Calculations on layered hexagonal (held flat) Al0.67Sc0.33N with Ca on 8.33% of the cation sites and Si on 8.33% of the cation sites (stress-free, one quasi-random Al24Sc16Si4Ca4N48 cell) with r2SCAN+rVV10 (remark: not checked against measurements) yield a total energy relative to the wurtzite structure of 112.1 meV per formula unit.
Calculations on zinc blende AlN with In on 16.7% of the cation sites and La on 16.7% of the cation sites (stress-free, one quasi-random Al32In8La8N48 cell) with HSE06 on r2SCAN+rVV10 geometries (remark: not checked against measurements; sensitive to the k-mesh or electronic state) yield a total energy relative to the wurtzite structure of 34.2 meV per formula unit.
With LDA, we obtain for zinc blende ZnO with Na on 4.17% of the cation sites and B on 4.17% of the cation sites (stress-free, one quasi-random Zn44Na2B2O48 cell) (remark: not checked against measurements) a total energy relative to the wurtzite structure of 19.2 meV per formula unit.
With r2SCAN, we obtain for rock salt ZnS with Mg on 50% of the cation sites (stress-free, one quasi-random Zn24Mg24S48 cell) (remark: the same calculation in r2SCAN+rVV10 missed its lab check) a total energy relative to the wurtzite structure of 284.1 meV per formula unit.
With HSE06 on r2SCAN+rVV10 geometries, we obtain for layered hexagonal (held flat) Al0.67Sc0.33N with C on 4.17% of the anion sites and O on 4.17% of the anion sites (stress-free, one quasi-random Al32Sc16C2N44O2 cell) (remark: not checked against measurements) a total energy relative to the wurtzite structure of 85.5 meV per formula unit.
With PBEsol, we obtain for GaN in the NaCl (B1) structure containing 8.33% magnesium and 8.33% germanium on the metal sites (0 GPa, Ga40Mg4Ge4N48 quasirandom supercell, single configuration) (remark: the same calculation in r2SCAN+rVV10 missed its lab check) a total energy relative to the wurtzite structure of 720.7 meV per formula unit.
Calculations on ZnO in the NaCl (B1) structure containing 4.17% sodium and 4.17% aluminum on the metal sites (0 GPa, Zn44Na2Al2O48 quasirandom supercell, single configuration) with PBEsol (remark: the same calculation in r2SCAN+rVV10 missed its lab check) yield a total energy relative to the wurtzite structure of 186.1 meV per formula unit.
Calculations on B3-type ZnO with Mn at 33.3% cation-site occupancy (0 GPa, Zn32Mn16O48 quasirandom supercell, single configuration) with PBEsol (remark: not checked against measurements; an electronic state is unsure; a structure has almost no gap, so the k-mesh may be too coarse) yield a total energy relative to the wurtzite structure of 9.6 meV per formula unit.
Calculations on layered hexagonal (held flat) GaN with Mg on 4.17% of the cation sites and Ta on 2.08% of the cation sites (stress-free, one quasi-random Ga45Mg2TaN48 cell) with r2SCAN (remark: not checked against measurements) yield a total energy relative to the wurtzite structure of 438.8 meV per formula unit.
With LDA, we obtain for B3-type BeO with Zn at 16.7% cation-site occupancy (0 GPa, Be40Zn8O48 quasirandom supercell, single configuration) (remark: not checked against measurements) a total energy relative to the wurtzite structure of 5.1 meV per formula unit.
With LDA, we obtain for rock salt GaN with Be on 4.17% of the cation sites and Sn on 4.17% of the cation sites (stress-free, one quasi-random Ga44Be2Sn2N48 cell) (remark: the same calculation in r2SCAN+rVV10 missed its lab check) a total energy relative to the wurtzite structure of 844.9 meV per formula unit.
With HSE06 on r2SCAN+rVV10 geometries, we obtain for layered hexagonal (held flat) GaN with Fe on 8.33% of the cation sites (stress-free, one quasi-random Ga44Fe4N48 cell) (remark: not checked against measurements) a total energy relative to the wurtzite structure of 453.3 meV per formula unit.